Calculated properties

According to SCAN, intermetallic Mo6RuNi (space group #200) has a density of states within about 0.2 eV of the Fermi level of 1.134 states/eV per atom.

According to DFT-r2SCAN, tantalum tungsten nitride (TaWN2) (space group #25) (+1% (010) biaxial strain) has a density of states within about 0.2 eV of the Fermi level of 0.386 states/eV per atom, a mean Fermi velocity of 5.120 10⁵ m/s, an energy relative to the unstrained cell of 5.352 meV/atom and a mean in-plane stress, positive in tension of 8.231 GPa.

At the DFT-PBEsol level, an isolated sheet of iron oxychloride (remark: not the ground state) shows a density of states within about 0.2 eV of the Fermi level of 0.952 states/eV per atom, a spin polarisation near the Fermi level of -46.69 %, a mean in-plane Young's modulus of the sheet of 82.56 N/m and a largest spin moment on one atom of 3.083 μB.

At the DFT-PBE level, calcium silver germanide (Ca2AgGe) (space group #38) shows a density of states within about 0.2 eV of the Fermi level of 0.598 states/eV per atom and a mean Fermi velocity of 3.818 10⁵ m/s.

According to DFT-PBEsol, rhombohedral Ni3Se2 (space group R32) has a density of states within about 0.2 eV of the Fermi level of 0.406 states/eV per atom.

At the DFT-PBE level, intermetallic RuNiAl3 (space group #107) shows a density of states within about 0.2 eV of the Fermi level of 0.318 states/eV per atom, a Drude plasma energy (mean over directions) of 4.039 eV, a Drude plasma energy (in the basal plane) of 4.611 eV, a Drude plasma energy (along c) of 2.535 eV, a resistivity times mean free path, ρλ (mean over directions) of 16.37 10⁻¹⁶ Ω m² and a resistivity times mean free path, ρλ (in the basal plane) of 12.69 10⁻¹⁶ Ω m².

According to DFT-PBE, CrZrCN (space group R3m) (remark: not the ground state) has a density of states within about 0.2 eV of the Fermi level of 0.533 states/eV per atom, a mean Fermi velocity of 3.181 10⁵ m/s, a spin polarisation near the Fermi level of 50.82 % and a largest spin moment on one atom of 2.132 μB.

According to DFT-PBEsol, titanium tantalum boride (TiTaB2) (space group #166) has a density of states within about 0.2 eV of the Fermi level of 0.354 states/eV per atom and a mean Fermi velocity of 6.727 10⁵ m/s.

At the SCAN level, CaF2-type nickel disilicide (+3% (001) biaxial strain, out-of-plane dimension fixed) shows a density of states within about 0.2 eV of the Fermi level of 0.300 states/eV per atom and a mean Fermi velocity of 7.120 10⁵ m/s.

According to DFT-r2SCAN, Li4CuAsF3 (space group #191) has a density of states within about 0.2 eV of the Fermi level of 0.448 states/eV per atom.

At the DFT (LDA) level, intermetallic CoAgCu (space group #44) (remark: doubtful: the average over energy may be far from the value at the Fermi level itself, and can even change the other way) shows a density of states within about 0.2 eV of the Fermi level of 1.408 states/eV per atom.

At the DFT-PBEsol level, yttrium cobalt silicide (YCo2Si2) (space group #139) shows a density of states within about 0.2 eV of the Fermi level of 0.560 states/eV per atom, a Drude plasma energy (mean over directions) of 3.942 eV, a Drude plasma energy (in the basal plane) of 3.432 eV, a Drude plasma energy (along c) of 4.803 eV, a resistivity times mean free path, ρλ (mean over directions) of 13.88 10⁻¹⁶ Ω m² and a resistivity times mean free path, ρλ (in the basal plane) of 16.22 10⁻¹⁶ Ω m².